DFT results

A (10-11)-oriented surface of YGa3 [R-3m, No. 166] (10.4 Å thick) was studied in GGA-PBEsol, where its near-Fermi-level density of states (DOS, window half-width ≈ 0.2 eV) equals 0.415 states/eV per atom.
Within MGGAC, neutral H_i in ordered Zr0.625Ti0.375N [P2/m, No. 10] (supercell of 32 atoms) is found to have a near-Fermi-level density of states (DOS, window half-width ≈ 0.4 eV) of 0.359 states/eV per atom.
Within GGA-PBEsol, Sb_P in Rh4SiP [R-3m, No. 166] (1/4 substitution) is found to have a near-Fermi-level density of states (DOS, window half-width ≈ 0.4 eV) of 0.589 states/eV per atom.
Within r2SCAN+SOC, N_C (site 5 of 7) in V2Nb3Ta2C7 [R3m, No. 160] (14.3% N-doped) is found to have a near-Fermi-level density of states (DOS, window half-width ≈ 0.4 eV) of 0.444 states/eV per atom.